First-principles data

H-precovered 4H-SiC(000-1) surface with bilayer steps, bare only where the reaction needs open sites, reaction C2H2(g) → C2H2* (addition to dangling bonds; one C atom bonds to the bare site) at a bare Si atom at a step's edge, H adsorbed on a neighbouring Si atom, 2.62 nm² slab cell / HSE06-D3(BJ)//r2SCAN+rVV10 (remark: not checked against measurements) / pre-reaction adsorption energy, negative when bound -0.30 eV / reaction energy relative to the separated reactants -1.37 eV